Simulation summary

According to r²SCAN, a metal with a share of the trapped electrons at an O vacancy holding one H (charge -1; with two electrons trapped on metals) in amorphous InGaZnO4 with a low mass density of 4.75 g cm⁻³ (remark: such values missed their lab check, which had only other elements; a learned potential made the glass; most sites may ionize in a larger cell; some sites aren't minima in HSE06; some sites include a lasting rearrangement of the glass; most sites are probably less stable than at charge +1) has an absolute value of C_Q(¹¹⁵In), averaged over 30 In-occupied sites of 281 MHz, a smallest absolute ¹¹⁵In quadrupole coupling constant C_Q among 30 sites where the atom is In of 118 MHz, a ¹¹⁵In quadrupole coupling e²qQ/h (C_Q), largest magnitude among 30 sites occupied by In of 454 MHz, a spread (1 s.d.) in the absolute value of the nuclear quadrupole coupling constant C_Q of ¹¹⁵In among 30 sites where the atom is indium of 92 MHz and a ¹¹⁵In C_Q magnitude (mean of the 10 sites with 3 O neighbors) of 320 MHz.